Q: What does HSE06 give for SrNbS3 (Pm-3m)?
A: The DOS near E_F (about ±0.2 eV) is 0.225 states/eV per atom.

Task: estimate the BLYP result for InPt6Pd2 (Imm2).
Answer: DOS near E_F (about ±0.2 eV) 1.033 states/eV per atom

Task: estimate the PBEsol result for Co2N (P42/mnm).
Answer: DOS near E_F (about ±0.2 eV) 0.882 states/eV per atom

Task: estimate the r2SCAN result for gamma-AlTi (P4/mmm).
Answer: DOS near E_F (about ±0.2 eV) 0.806 states/eV per atom and Fermi-surface average of v_F 4.043 10⁵ m/s

Task: estimate the r2SCAN result for NbTaC2 (P-6m2).
Answer: DOS near E_F (about ±0.2 eV) 0.351 states/eV per atom

Task: estimate the SCAN result for CuMgPI (Pmm2).
Answer: DOS near E_F (about ±0.2 eV) 0.455 states/eV per atom and Fermi-surface average of v_F 3.318 10⁵ m/s

Task: estimate the PBEsol result for Au (Fm-3m) (+0.75% biaxial strain in the (111) plane).
Answer: DOS near E_F (about ±0.2 eV) 0.286 states/eV per atom, Fermi-surface average of v_F 13.37 10⁵ m/s and mean biaxial stress (tension positive) 0.877 GPa

Task: estimate the HSE06 result for Mn3Ir4Ga (Pmmm) (-1.6% biaxial strain in the (001) plane).
Answer: DOS near E_F (about ±0.2 eV) 0.410 states/eV per atom, spin polarisation near the Fermi level 38.48 % and maximum local spin moment 3.898 μ_B